Compound	Space group	Case	experiment	Functional	Remark	Result
D1a Ni$_4$W	-	-	a = 5.73 Å (tI10)	r²SCAN	-	lattice constant a 5.6816 Å; lattice constant c 3.5169 Å
(Li, Si)-codoped AlN in the rocksalt structure (2.08% and 4.17% of cation sites, respectively)	-	relaxed lattice parameters and positions (zero stress), one Al$_{45}$Si$_2$LiN$_{48}$ SQS, no configurational averaging	-	r²SCAN+rVV10	not checked against measurements	lattice constant a 4.030 Å
sphalerite-type Zn$_{0.67}$Mg$_{0.33}$O with Ce occupying 4.17% of the cation sublattice and compensating vacancies occupying 4.17% of it	-	relaxed lattice parameters and positions (zero stress), one Zn$_{28}$Mg$_{16}$Ce$_2$O$_{48}$ SQS, no configurational averaging	-	r²SCAN+rVV10	not checked against measurements	lattice constant a 4.558 Å
GaN with dual cation substitution by Zn (16.7%) and Ti (16.7%) in the layered-hexagonal (h-BN-type) phase, layers held planar	-	in-plane cell vectors of the wurtzite phase's (0001) plane scaled by 0% biaxial strain, one special quasi-random Ga$_{32}$Zn$_8$Ti$_8$N$_{48}$ cell	-	LDA	not checked against measurements	lattice constant a 3.181 Å; lattice constant c 4.868 Å
zinc blende AlN with Hf on 2.08% of the cation sites and C on 2.08% of the anion sites	-	stress-free, one quasi-random Al47HfCN47 cell	-	PBEsol	not checked against measurements	lattice constant a 4.392 Å
AlN with dual cation substitution by Mg (12.5%) and W (4.17%) in the layered-hexagonal (h-BN-type) phase, layers held planar	-	relaxed lattice parameters and positions (zero stress), one Al$_{40}$Mg$_6$W$_2$N$_{48}$ SQS, no configurational averaging	-	LDA	not checked against measurements	lattice constant a 3.317 Å; lattice constant c 4.154 Å
polar orthorhombic (Pca21) ZrO2 with Ba on 3.12% of the cation sites and W on 3.12% of the cation sites	-	stress-free, one quasi-random Zr30BaWO64 cell	-	HSE06	not checked against measurements	lattice constant a 5.340 Å; lattice constant b 5.082 Å; lattice constant c 5.120 Å
AlN with dual cation substitution by Zn (8.33%) and Ti (8.33%) in the layered-hexagonal (h-BN-type) phase, layers held planar	-	in-plane cell vectors of the wurtzite phase's (0001) plane scaled by +3% biaxial strain, one special quasi-random Al$_{40}$Zn$_4$Ti$_4$N$_{48}$ cell	-	LDA	not checked against measurements	lattice constant a 3.213 Å; lattice constant c 4.271 Å
CuI	F$\bar{4}$3m, no. 216	-	-	r²SCAN	-	lattice constant a 6.013 Å
ZB ZnS containing 8.33% cadmium (cation basis)	-	relaxed lattice parameters and positions (zero stress), one Zn$_{44}$Cd$_4$S$_{48}$ SQS, no configurational averaging	-	PBEsol	not checked against measurements	lattice constant a 5.394 Å
rutile-phase TiO$_2$ containing 4 Zn and 8 Sb in place of Ti atoms per 12 formula units	-	lowest-energy configuration found, zero stress, space group P42/mnm, axes of the ideal rutile cell with a ≤ b	-	PBEsol	not checked against measurements	lattice constant a 4.695 Å; lattice constant b 4.695 Å; lattice constant c 3.112 Å; volume per formula unit 34.30 Å³
polar orthorhombic Hf$_{0.75}$Zr$_{0.25}$O$_2$ (space group 29) with a cation-site Ti fraction of 3.12%	-	relaxed lattice parameters and positions (zero stress), one Hf$_{23}$Zr$_8$TiO$_{64}$ SQS, no configurational averaging	-	PBEsol	not checked against measurements	lattice constant a 5.231 Å; lattice constant b 5.016 Å; lattice constant c 5.042 Å
GaSb	F$\bar{4}$3m, no. 216	at a constant hydrostatic tensile stress of 2 GPa	GaSb (zincblende, F-43m) at ambient pressure: a = 6.12 Å (293 K)	PBEsol	-	lattice constant a 6.200 Å
rock salt AlN with Li on 8.33% of the cation sites and Ta on 8.33% of the cation sites	-	stress-free, one quasi-random Al40Li4Ta4N48 cell	-	r²SCAN+rVV10	not checked against measurements	lattice constant a 4.089 Å
rock-salt MgO with 1 Hf for Mg and 1 Mg vacancy in 16 formula units	-	lowest arrangement found, stress-free, space group I4/mmm, pseudocubic axes a ≤ b ≤ c	-	LDA	not checked against measurements	lattice constant a 4.186 Å; lattice constant b 4.186 Å; lattice constant c 4.223 Å; volume per formula unit 18.50 Å³
layered hexagonal (held flat) ZnO with In on 8.33% of the cation sites and compensating vacancies on 4.17% of the cation sites	-	stress-free, one quasi-random Zn42In4O48 cell	-	PBEsol	not checked against measurements	lattice constant a 3.437 Å; lattice constant c 4.516 Å
layered hexagonal (held flat) GaN with Zn on 8.33% of the cation sites and Si on 8.33% of the cation sites	-	clamped to the wurtzite phase's (0001) plane at 0% biaxial strain, one quasi-random Ga40Zn4Si4N48 cell	-	r²SCAN	not checked against measurements	lattice constant a 3.169 Å; lattice constant c 5.055 Å
perovskite SrZrO3 with 1 Al for Zr and 1 Nb for Zr in 8 formula units	-	lowest arrangement found, stress-free, space group P-1, pseudocubic axes a ≤ b ≤ c	-	LDA	not checked against measurements	lattice constant a 4.003 Å; lattice constant b 4.005 Å; lattice constant c 4.011 Å; volume per formula unit 64.30 Å³; mean bond angle at the anions that join octahedra 159.5 degrees; largest deviation of a cell angle from 90° 0.1 degrees
rock salt Al0.75Sc0.25N with P on 2.08% of the anion sites	-	stress-free, one quasi-random Al36Sc12PN47 cell	-	LDA	not checked against measurements	lattice constant a 4.161 Å
PbTiO$_3$ (perovskite)	-	(111) film at +2% biaxial strain, space group Cm, pseudocubic axes a ≤ b ≤ c	-	LDA	not checked against measurements	lattice constant a 3.932 Å; lattice constant b 3.932 Å; lattice constant c 3.991 Å; volume per formula unit 61.65 Å³; mean bond angle at the anions that join octahedra 167.8 degrees; largest deviation of a cell angle from 90° 2.0 degrees
AlN with dual cation substitution by Ga (16.7%) and Gd (16.7%) in the layered-hexagonal (h-BN-type) phase, layers held planar	-	relaxed lattice parameters and positions (zero stress), one Al$_{32}$Ga$_8$Gd$_8$N$_{48}$ SQS, no configurational averaging	-	LDA	not checked against measurements	lattice constant a 3.413 Å; lattice constant c 4.366 Å
Ni$_3$Si	Pm$\bar{3}$m, no. 221	L1₂-ordered	a = 3.507 Å (Cu3Au type)	r²SCAN	-	lattice constant a 3.463 Å
sphalerite-type ZnO with Zr occupying 2.08% of the cation sublattice and compensating vacancies occupying 2.08% of it	-	relaxed lattice parameters and positions (zero stress), one Zn$_{46}$ZrO$_{48}$ SQS, no configurational averaging	-	LDA	not checked against measurements	lattice constant a 4.501 Å
polar orthorhombic (Pca21) Hf$_{0.75}$Zr$_{0.25}$O$_2$ with Ca on 3.12% of the cation sites and compensating vacancies on 1.56% of the O sites	-	relaxed lattice parameters and positions (zero stress), one Hf$_{23}$Zr$_8$CaO$_{63}$ SQS, no configurational averaging	-	HSE06	not checked against measurements	lattice constant a 5.254 Å; lattice constant b 5.044 Å; lattice constant c 5.086 Å
layered hexagonal (held flat) Al0.75Sc0.25N with Mg on 2.08% of the cation sites and Zr on 2.08% of the cation sites	-	stress-free, one quasi-random Al34Sc12ZrMgN48 cell	-	r²SCAN+rVV10	not checked against measurements	lattice constant a 3.407 Å; lattice constant c 4.277 Å
Mg-substituted wurtzite ZnS (41.7% cation-site substitution)	-	relaxed lattice parameters and positions (zero stress), one Zn$_{28}$Mg$_{20}$S$_{48}$ SQS, no configurational averaging	-	HSE06	not checked against measurements	lattice constant a 3.913 Å; lattice constant c 6.361 Å
layered hexagonal (held flat) GaN with Li on 16.7% of the cation sites and Nb on 16.7% of the cation sites	-	stress-free, one quasi-random Ga32Li8Nb8N48 cell	-	r²SCAN	not checked against measurements	lattice constant a 3.379 Å; lattice constant c 4.623 Å
Sn-doped wurtzite ZnO with Sn on 2.08% of cation sites and charge-compensating vacancies on 2.08% of cation sites	-	relaxed lattice parameters and positions (zero stress), one Zn$_{46}$SnO$_{48}$ SQS, no configurational averaging	-	HSE06	not checked against measurements	lattice constant a 3.263 Å; lattice constant c 5.212 Å